Calculated properties

We ran r2SCAN on copper iridium sulfide (Cu₃Ir₃S₈) (R3̄m, #166) and found that its formation energy is -0.42 eV per atom.
We ran r2SCAN on intermetallic FeIr₂ (Cmcm, #63) and found that its formation energy is -0.05 eV per atom.